Calculated properties

| Crystal | System | Method | Remark | Result |
|---|---|---|---|---|
| rutile TiO2 with 2 Ga for Ti and 1 O vacancy in 8 formula units | lowest arrangement found, (110) film clamped to the lattice of SnO2, space group P1, the ideal rutile cell's axes a ≤ b | r2SCAN+rVV10 | this method missed its lab check; for one orientation of the dopants; the film keeps a shear from its dopants' order; the cell is polar, so this may be a frozen ferroelectric's response; r2SCAN+rVV10 missed a lab check of how strain shifts anatase's soft mode; undoped rutile TiO2 comes out much too soft | soft-mode frequency ωs in the c direction 237 cm^-1; soft-mode fraction of the ionic dielectric constant along a 0.10; fractional soft-mode contribution to ε_ion along c 0.21 |
| perovskite CaTiO3 with 3 Hf for Ti in 8 formula units | one quasi-random cell, stress-free, space group P1, pseudocubic axes a ≤ b ≤ c | LDA | the same calculation in r2SCAN+rVV10 missed its lab check; the cell is polar, so this may be a frozen ferroelectric's response | soft-mode frequency ωs in the c direction 136 cm^-1 |